La2O3 (space group R-3c); HISS (remark: doubtful: it includes the strain energy of another functional's geometry); energy difference ΔE with respect to the P-3m1 phase: 46.40 meV per atom
Hf2N (space group I41/amd, tetragonal); HSE06 (remark: doubtful: it includes the strain energy of another functional's geometry); energy difference ΔE with respect to the P-3m1 phase: 40.67 meV per atom
AgScTe2 (space group R3m, rhombohedral); BEEF-vdW; energy difference ΔE with respect to the P-3m1 phase: -6.51 meV per atom
GeP (space group P-6m2, hexagonal); MS-B86bl (remark: doubtful: it includes the strain energy of another functional's geometry); energy difference ΔE with respect to the P-3m1 phase: 282.7 meV per atom